Calculated properties

Within HSE, Rb3Sr(BO3)2 (space group P-3m1) is found to have a magnitude of the largest O magnetic moment within atomic spheres of 0.12 Bohr magnetons.

Fe$_3$Mn (space group P6$_3$/mmc, no. 194) was studied in r²SCAN, where its single-crystal elastic constant C11 equals 210 GPa, its single-crystal elastic constant C12 equals 141 GPa, its single-crystal elastic constant C13 equals 68.3 GPa, its single-crystal elastic constant C33 equals 297 GPa and its single-crystal elastic constant C44 equals 50.7 GPa.